{"formula": "CoFeMn2(100) slab", "sg": "I-4m2", "case": "film thickness 3.5 Å", "xc": "DFT-r2SCAN", "work function φ [eV]": 3.64}
{"formula": "InAu3Sb2(110) slab", "sg": "I4/mmm", "case": "film thickness 8.4 Å", "xc": "SOGGA", "work function φ [eV]": 4.38}
{"formula": "PbCdEu(11-20) slab", "sg": "P63mc", "case": "film thickness 10.0 Å", "xc": "HSEsol", "work function φ [eV]": 3.57}
{"formula": "Sc6GeTe5(010) slab", "sg": "C2/m", "case": "film thickness 18.3 Å", "xc": "HSEsol", "work function φ [eV]": 3.20}
{"formula": "Al2Pt4LaMg(11-20) slab", "sg": "R-3m", "case": "film thickness 8.6 Å", "xc": "r2SCAN+rVV10", "work function φ [eV]": 4.23}
{"formula": "Au2Sr3Ge2", "case": "(001)-oriented film, ~14 Å thick, indexed on the ordered crystal's axes", "xc": "DFT-r2SCAN", "work function φ [eV]": 2.99}
{"formula": "WNb(100) slab", "sg": "P4/nmm", "case": "film thickness 11.3 Å", "xc": "DFT-PBEsol", "work function φ [eV]": 4.64}
{"formula": "Mo4W2Ta(010) slab", "sg": "Cm", "case": "film thickness 6.3 Å", "xc": "HSE12s", "work function φ [eV]": 3.99}
{"formula": "Ni3B", "sg": "I-4", "case": "(100) surface, 8.3 Å film", "xc": "DFT-PBEsol", "work function φ [eV]": 4.94}
{"formula": "Cs2IrFCl5", "sg": "I4mm", "case": "(100) surface, 10.7 Å film", "xc": "DFT-PBEsol", "work function φ [eV]": 5.85}
{"formula": "PdIrLa2(110) slab", "sg": "Fm-3m", "case": "film thickness 5.0 Å", "xc": "DFT-HSE06", "work function φ [eV]": 2.60}
{"formula": "AlIn2(001) slab", "sg": "C2/c", "case": "film thickness 11.1 Å", "xc": "PBEsol+D3(BJ)", "work function φ [eV]": 4.00}
{"formula": "Hf5ScC6(010) slab", "sg": "C2/m", "case": "film thickness 9.8 Å", "xc": "DFT-HSE06", "work function φ [eV]": 3.78}
{"formula": "Ga2Au2HfBa(11-20) slab", "sg": "P-6m2", "case": "film thickness 6.7 Å", "xc": "DFT-r2SCAN", "work function φ [eV]": 3.27}
{"formula": "CuNb2Si2(100) slab", "sg": "Immm", "case": "film thickness 12.8 Å", "xc": "DFT-r2SCAN", "work function φ [eV]": 4.33}
{"formula": "Nb2TiSnS8", "case": "neutral Nb-site vacancy (V_Nb) (site 1 of 2) in a sheet, 36 atoms/cell", "xc": "TM", "remark": "doubtful", "work function φ [eV]": 5.69}
{"formula": "Ca5Ag4Zn", "sg": "P4/mmm", "case": "(101) surface, 10.7 Å film", "xc": "DFT-r2SCAN", "work function φ [eV]": 3.20}
{"formula": "Sn4CdSe5(100) slab", "sg": "I4/m", "case": "film thickness 4.7 Å", "xc": "DFT-r2SCAN", "work function φ [eV]": 4.38}
{"formula": "Y3Ge2(101) slab", "sg": "P4/mbm", "case": "film thickness 3.7 Å", "xc": "DFT-PBEsol", "work function φ [eV]": 3.12}
{"formula": "CoFeTe4", "sg": "P2/m", "case": "free-standing 2D crystal, 2-layer stack", "xc": "HSE12", "remark": "doubtful: this k-mesh is coarse for a metal", "work function φ [eV]": 5.08}
{"formula": "VTi2Si2Ge(100) slab", "sg": "Cmmm", "case": "film thickness 10.6 Å", "xc": "DFT (LDA)", "work function φ [eV]": 4.26}
{"formula": "In4AuTi5(101) slab", "sg": "P4/mmm", "case": "film thickness 11.7 Å", "xc": "DFT (LDA)", "work function φ [eV]": 3.65}
{"formula": "IrTiHf2O8", "case": "(010)-oriented film, ~10 Å thick ({110} of the parent tetragonal lattice), outermost O replaced by S", "xc": "DFT-PBEsol", "work function φ [eV]": 5.69}
{"formula": "Hf5Rh4Cu", "sg": "P4/mmm", "case": "(110) surface, 4.6 Å film", "xc": "DFT-PBEsol", "work function φ [eV]": 3.98}